DFT results

[PBEsol on HSE06 geometries] baddeleyite-type hafnium(IV) oxide, Mg dopant on a Hf site (Mg_Hf), charge -1, spin 1/2, about C1 symmetry, nucleus: Hf with 7 O at 2.04 to 2.23 Å, 2.23 Å from the atom with the most spin (remark: this charge is never the stable one; the isotropic part lacks core polarization): ¹⁷⁷Hf Fermi contact hyperfine interaction = -13.1 MHz, ¹⁷⁷Hf anisotropic hyperfine parameter b (A∥ = a + 2b) = -0.45 MHz